DFT results

thortveitite-type Cd₂As₂O₇, (1 1 0) facet, slab thickness = 5.6 Å by HSE06@PBE => VBM depth below vacuum 8.82 eV
PdPtSe₂S₂ (P1̄, No. 2), free-standing 2D crystal, layer count 2 by LDA => VBM depth below vacuum 5.34 eV
Cs₂SiF₆ (Fm3̄m, No. 225), (1 1 0) facet, slab thickness = 9.4 Å by r2SCAN => VBM depth below vacuum 8.21 eV
Si₂CGe (P3m1, No. 156), (112̄0) facet, slab thickness = 6.9 Å by PBE => VBM depth below vacuum 4.40 eV
In₂AlAs₂Sb (Imm2, No. 44), (1 0 0) facet, slab thickness = 6.4 Å by PW91 => VBM depth below vacuum 4.91 eV
γ-Y₂Si₂O₇ (P2₁/c, No. 14), (0 1 0) facet, slab thickness = 5.4 Å by HSE06@PBE => VBM depth below vacuum 7.42 eV
SnGeSi (Imm2, No. 44), (1 0 0) facet, 8.3 Å layer with hydrogen surface passivation by PBEsol => VBM depth below vacuum 4.43 eV
NaCl-type CsI, (1 1 0) facet, slab thickness = 10.8 Å by HSE06@PBE => VBM depth below vacuum 5.85 eV [lab value: CsI (Pm-3m): ionisation energy = 6.4 eV (photoemission threshold)]
Al2NP (P3m1), (11-20) surface, 5.2 Å film by LDA => VBM depth below vacuum 5.49 eV
InP, (1 1 0) facet, slab thickness = 4.2 Å by vdW-DF2 => VBM depth below vacuum 5.49 eV [lab value: ionisation energy = 5.69 eV (zincblende, (110) face, 300 K, photoemission)]
Cu₂InAlO₄ (C2/m, No. 12), (0 1 0) facet, slab thickness = 4.6 Å by PBEsol => VBM depth below vacuum 4.71 eV
In₄Se₃S, free-standing 2D crystal by revPBE+D3(BJ) (remark: doubtful) => VBM depth below vacuum 5.66 eV
InGaN2 (Pmc21), (010) surface, 5.8 Å film by PBEsol => VBM depth below vacuum 5.26 eV
As, substitutional Te impurity in a sheet, biaxial ε_∥ = +2%, doping level 1 in 32 by HSE06+D3(BJ) => VBM depth below vacuum 4.01 eV
ScInN2 (P4/mmm), (110) surface, 11.5 Å film by HSE06 (remark: doubtful: the step to a band edge, which was taken from another method's bands, may not hold here) => VBM depth below vacuum 4.33 eV
SnPtS4 (P2/m), sheet, 1 layer by WC => VBM depth below vacuum 6.07 eV
SnPtSe4, sheet by r2SCAN => VBM depth below vacuum 5.74 eV
YSc2AlN4 (R3m), (11-20) surface, 6.4 Å film by PBE => VBM depth below vacuum 3.49 eV
K2S3 (Cmc21), (100) surface, 7.1 Å film by revPBE => VBM depth below vacuum 4.46 eV
ScAlN₂ (R3m, No. 160), (112̄0) facet, slab thickness = 4.8 Å by LDA => VBM depth below vacuum 4.46 eV
HgZnS₂ (P3m1, No. 156), (112̄0) facet, slab thickness = 7.9 Å by PBE => VBM depth below vacuum 5.92 eV
InGa₃P₄ (P3m1, No. 156), (112̄0) facet, slab thickness = 5.9 Å by r2SCAN => VBM depth below vacuum 5.81 eV
WMoSe2Te2 (Pm), sheet, 2 layers by LDA (remark: doubtful) => VBM depth below vacuum 5.11 eV
GeSiN2O (P21), (001) surface, 14.4 Å film by PBE => VBM depth below vacuum 6.47 eV
LiBiCl₄ (C2/m, No. 12), free-standing 2D crystal, number of layers: 1 by LDA => VBM depth below vacuum 7.46 eV
Al3As2Sb (Imm2), (010) surface, 18.6 Å film by HSEsol => VBM depth below vacuum 5.33 eV
InGaAlAs₃ (Imm2, No. 44), (0 1 0) facet, slab thickness = 6.2 Å by HSE06@PBE => VBM depth below vacuum 5.38 eV
BP, film with its surfaces parallel to the (110) planes, approximately 8 Å thick, with As on the outermost P sites by PBE+D3 => VBM depth below vacuum 5.18 eV
Al₃PN₂ (Cmc2₁, No. 36), (1 1 0) facet, slab thickness = 5.0 Å by PBE => VBM depth below vacuum 5.86 eV
rock-salt LiCl, (1 1 0) facet, slab thickness = 14.3 Å by HSE06+D3(BJ) => VBM depth below vacuum 7.66 eV
BN (P6̄m2, No. 187), free-standing 2D crystal, layer count 3 by HSE06@PBE => VBM depth below vacuum 6.60 eV
In₄GaSb₅ (I4̄m2, No. 119), (1 0 0) facet, slab thickness = 4.6 Å by PBE => VBM depth below vacuum 4.78 eV